Simulation summary

- VMo2NbSe8 (P-6m2), As_Se defect (site 4 of 4), substitution level 1/24: HSE06+D3(BJ) (remark: doubtful) ΔE_sub 1.66 eV
- gamma-TiAl (P4/mmm), Fe substituting for Al, 1 in 16: HSE06 (remark: doubtful: a missing or small moment may come from starting with too little spin, or none) ΔE_sub 2.08 eV
- BaAuZn2Ge (I4mm), Cd_Au defect, substitution level 1/5: HSE06 ΔE_sub 0.77 eV
- akimotoite (magnesium metasilicate), Pt_Mg defect, substitution level 1/8: PET-OMat-S (machine-learned potential) ΔE_sub 7.96 eV
- Ba2Au (P-3m1), Cd_Au defect, substitution level 1/9: GGA-PBEsol ΔE_sub 1.40 eV
- In4GaAlAs6 (C222), Cd_In defect (site 1 of 2), substitution level 1/8: r²SCAN ΔE_sub 0.96 eV
- Sc6TeO12 (R-3), Ti_Sc defect, substitution level 1/12: r2SCAN+rVV10 (remark: doubtful: the cell isn't fully relaxed) ΔE_sub 2.10 eV
- D019 Ti3Sn (P63/mmc), Nb substituting for Sn, 1 in 6: SevenNet-l3i5 (machine-learned potential) ΔE_sub 1.59 eV
- La2AsTe (R3m), P_Te defect, substitution level 1/13: r²SCAN ΔE_sub 0.94 eV
- TiNb3S6 (P6322), P substituting for S, 1 in 24: PET-OMat-S (machine-learned potential) ΔE_sub 1.06 eV
- Mg2HfIn (P4/mmm), Nb_Hf defect, substitution level 1/8: BEEF-vdW ΔE_sub 0.45 eV
- TiMo2Mn (F-43m), Fe substituting for Mn, 1 in 8: GGA-PBEsol ΔE_sub 0.01 eV
- MgPb2Se3 (P-3m1), Cl_Se defect (site 3 of 4), substitution level 1/18: HSE06 (remark: doubtful: it includes the strain energy of another functional's geometry) ΔE_sub 0.06 eV
- GaAlNSb (Cc), As_N defect, substitution level 1/8: HSE06 ΔE_sub 0.34 eV
- MnCo2Ge (Fm-3m), Pt substituting for Mn, 1 in 8: SevenNet-l3i5 (machine-learned potential) ΔE_sub 0.92 eV
- Sc3VRu4 (P4/mmm), La_Sc defect (14-fold site), substitution level 1/12: LDA (remark: doubtful: it includes the strain energy of another functional's geometry) ΔE_sub 1.87 eV
- Ga5Al2Sb7 (I-4m2), Te substituting for Sb (site 4 of 4), 1 in 14: LDA (remark: doubtful: it includes the strain energy of another functional's geometry) ΔE_sub 0.38 eV
- 6R-tantalum diselenide, Br_Se defect (site 1 of 4), substitution level 1/16: rVV10 ΔE_sub -0.35 eV
- Hg2Zn3Se3Te2 (Cm), Fe_Zn defect (site 1 of 3), substitution level 1/9: HSE06 (remark: doubtful: it includes the strain energy of another functional's geometry) ΔE_sub 0.55 eV
- In2BNP2 (P3m1), Si substituting for B, 1 in 4: GGA-PBEsol ΔE_sub -0.46 eV
- orthorhombic SiSe2 (Ibam), Ir substituting for Si, 1 in 12: GGA-PBEsol (remark: doubtful: it includes the strain energy of another functional's geometry) ΔE_sub 2.58 eV
- Na3Ca3InP4 (P63mc), Li_Na defect, substitution level 1/12: GGA-PBEsol ΔE_sub -0.21 eV
- indium niobate (P2/c), Lu_Nb defect, substitution level 1/4: GGA-PBEsol ΔE_sub 3.45 eV
- Ca3SiO (Pm-3m), Bi substituting for Si, 1 in 7: PET-OMAD-S (machine-learned potential) ΔE_sub -0.88 eV